KHCO3 [P21/c] by r2SCAN+rVV10 -> electron mass (at 3° from the normal to the bc plane) 1.6 m_e, electron mass (across that direction) 0.68 m_e
Sr2B2S5 [P1] by r2SCAN+rVV10 -> electron mass (at 7° from [1−10]) 1.3 m_e, electron mass (at 22° from the normal to the bc plane) 3.5 m_e, electron mass (at 3° from c) 7.5 m_e
BaF<sub>8</sub>In<sub>2</sub>Ti [P2/m] by r2SCAN+U -> electron mass (at 2° from a) 2.6 m_e, electron mass (at 2° from the normal to the ab plane) 4.2 m_e, electron mass (along b) 5.9 m_e
Rb3ICl2 [P-3m1] by r2SCAN+rVV10 -> electron mass (in the ab plane) 0.43 m_e, electron mass (along c) 0.39 m_e
Ca<sub>2</sub>K<sub>3</sub>O<sub>6</sub>Tc [C2/m] by DFT-r2SCAN -> electron mass (along b) 40 m_e, electron mass (at 10° from the normal to the bc plane) 43 m_e
Na<sub>2</sub>SiO<sub>2</sub>(OH)<sub>2</sub>·5H<sub>2</sub>O [P2<sub>1</sub>] by r2SCAN+rVV10 -> electron mass (along b) 0.49 m_e, electron mass (at 10° from the normal to the bc plane) 0.50 m_e, electron mass (at 10° from c) 0.53 m_e
BiNaO<sub>6</sub>Sr<sub>3</sub> [R-3c] by DFT-r2SCAN -> electron mass (in the ab plane) 0.50 m_e, electron mass (along c) 0.54 m_e
AgO<sub>8</sub>W<sub>2</sub>Y [C2/m] by DFT-r2SCAN -> electron mass (at 2° from the normal to the bc plane) 1.6 m_e, electron mass (at 2° from c) 3.8 m_e, electron mass (along b) 4.3 m_e